DFT results

Cu6Sn [R-3m] was studied in PBEsol, where its D(E) averaged from about 0.2 eV below to about 0.2 eV above E_F equals 0.295 states/eV per atom.
Within TPSS, HfIn5Rh [P4/mmm] (at 2 GPa) is found to have a D(E) averaged from about 0.2 eV below to about 0.2 eV above E_F of 0.413 states/eV per atom.
Hf7AlN2 [Fm-3m] was studied in BEEF-vdW, where its D(E) averaged from about 0.2 eV below to about 0.2 eV above E_F equals 0.857 states/eV per atom, its polycrystalline shear modulus in the Voigt-Reuss-Hill approximation equals 70.75 GPa, its VRH-averaged elastic modulus E equals 184.1 GPa, its stiffness matrix element C11 equals 243.5 GPa, its stiffness matrix element C12 equals 109.5 GPa and its stiffness matrix element C44 equals 73.34 GPa.
Co2NiZr2 [Immm] was studied in rSCAN, where its D(E) averaged from about 0.2 eV below to about 0.2 eV above E_F equals 1.115 states/eV per atom.